Simulation summary

Ta-Ru-Ni-Al compound TaRuNiAl in P4mm, no. 99, (110) facet, 6.3 Å film by PBEsol → surface energy γ 2.17 J m⁻²
zinc-blende BeS in F-43m, (110) surface, 20.7 Å film by WC (remark: doubtful: it includes the strain energy of another functional's geometry) → surface energy γ 0.93 J m⁻²
Mg2SSe(11-20) surface in R3m, no. 160, 10.1 Å film by LDA → surface energy γ 0.63 J m⁻²
manganese phosphide (MnP) in Pnma, no. 62, (100) facet, 7.7 Å film by PBE (remark: doubtful: it includes the strain energy of another functional's geometry) → surface energy γ 2.43 J m⁻²
hafnium tantalum carbide (HfTaC2) in R-3m, no. 166, (11-20) facet, 4.8 Å film by PBE → surface energy γ 3.58 J m⁻²
MoPt2-type VNi2(010) surface, 8.8 Å film by optB86b-vdW (remark: doubtful: it includes the strain energy of another functional's geometry) → surface energy γ 3.23 J m⁻²
scandium indium nitride (Sc5InN6) in C2/m, no. 12, (100) facet, 6.8 Å film by rSCAN (remark: doubtful: it includes the strain energy of another functional's geometry) → surface energy γ 1.37 J m⁻²
Cu-Al compound Cu2Al3 in P-3m1, no. 164, (0001) facet, 15.2 Å film by PET-OMAD-S (machine-learned potential) → surface energy γ 1.18 J m⁻²
PtNiGeSi in P21/m, (010) surface, 5.4 Å film by PET-OMat-S (machine-learned potential) → surface energy γ 1.29 J m⁻²
cadmium mercury telluride (CdHg4Te5) in I-4m2, no. 119, (100) facet, 4.7 Å film by PBEsol+D3 → surface energy γ 0.35 J m⁻²
chalcopyrite BeSiN2(110) surface in I-42d, no. 122, 10.1 Å film by RPBE (remark: doubtful: it includes the strain energy of another functional's geometry) → surface energy γ 2.21 J m⁻²
wurtzite CuCl(11-20) surface in P63mc, no. 186, 7.7 Å film by PBE+D3 (remark: doubtful: it includes the strain energy of another functional's geometry) → surface energy γ 0.24 J m⁻²
tungsten molybdenum silicide (W2MoSi6) in C222, no. 21, (001) facet, 13.2 Å film by r²SCAN (remark: doubtful: it includes the strain energy of another functional's geometry) → surface energy γ 2.14 J m⁻²
GaInAsBi in R3m, (11-20) surface, 6.7 Å film by PET-MAD-S 1.6 (machine-learned potential) → surface energy γ 0.49 J m⁻²
α-cristobalite SiO2(100) surface, 4.9 Å film by BKS (force field) → surface energy γ 1.91 J m⁻²; vs lab value: SiO2 (amorphous): mean surface energy = 0.26 J/m² (296 K, total surface energy (enthalpy), heat of solution)
B3 ZnO(110) surface, 6.5 Å film by PET-OMat-S+D3(BJ) (machine-learned potential) → surface energy γ 1.21 J m⁻²
clinocervantite (SbO2), (001) facet, 9.1 Å film by r²SCAN (remark: doubtful: it includes the strain energy of another functional's geometry) → surface energy γ 1.40 J m⁻²
mercury sulfide (HgS) in P63mc, no. 186, (10-10) facet, 3.7 Å film by PET-OMAD-S (machine-learned potential) → surface energy γ 0.18 J m⁻²
titanium nitride (Ti2N) in I41/amd, no. 141, (001) facet, 8.7 Å film by RPBE (remark: doubtful: it includes the strain energy of another functional's geometry) → surface energy γ 1.60 J m⁻²
In3Al2As5 in R3m, (11-20) surface, 8.4 Å film by LDA (remark: doubtful: it includes the strain energy of another functional's geometry) → surface energy γ 0.68 J m⁻²
tantalum niobium carbide (Ta4NbC5) in C2/m, no. 12, (100) facet, 4.6 Å film by PET-OMAD-S (machine-learned potential) → surface energy γ 3.86 J m⁻²
titanium tantalum niobium carbide (TiTaNbC3) in I4mm, no. 107, (110) facet, 8.9 Å film by PBE → surface energy γ 1.46 J m⁻²
fluorite-type PtAl2(110) surface, 8.4 Å film by PBE → surface energy γ 1.31 J m⁻²
barium nitride (Ba2N) in R-3m, no. 166, (11-20) facet, 3.9 Å film by LDA → surface energy γ 0.53 J m⁻²